r2SCAN+rVV10 shifted to the HSE06 gap predicts that Rb₃Sr₂UTe₆ (C2/m) has a refractive index at 589 nm in a direction 33° from the a axis of 2.27, a refractive index at 7° from [001] at a wavelength of 589 nm of 2.36 and a real part of the refractive index at 589 nm with the electric field 32° off the b axis of 2.59.
r²SCAN gives Y₄Ti₃O₁₂ (P-1) a compression modulus of 140 GPa.
r²SCAN gives Zr₄CN (Imma) (remark: metallic, and in good metals electrons carry most of the heat) a bulk-to-shear modulus ratio of 2.59, a speed of longitudinal sound waves of 5.73 km/s, a transverse acoustic velocity of 2.89 km/s, a mean sound speed of 3.24 km/s, a T_Debye of 377 K and a minimum lattice thermal conductivity of 0.98 W/(m K).
r²SCAN gives Pb₈O₃(B₂O₅)(BO₃)₂ (Aea2) an energy spacing of the two uppermost valence bands of 0.00 eV.
r²SCAN predicts that Ba₇Cl₂F₁₂ (P-6) has a r2SCAN gap without SOC of 6.71 eV.
r2SCAN shifted to the HSE06 gap predicts that Hf₃GeO₈ (P-43m) has a direct absorption edge (α = 10 μm⁻¹) of 7.18 eV, an α_dir(589 nm) of 0.00 per μm and an ideal solar conversion efficiency of a 0.5 micron thick PV cell without phonon-assisted absorption of 0.0 %.
HSE gives Na₂UTi₂S₆ (C2/m) a theoretical direct band gap of 1.19 eV.
r2SCAN shifted to the HSE06 gap predicts that BaBiO(AsO₄) (C2/m) has a refractive index at 49° from [001] at a wavelength of 589 nm of 1.97, an index of refraction for b-polarized light (589 nm) of 2.00 and a refractive index at 589 nm in a direction 27° from the a axis of 2.05.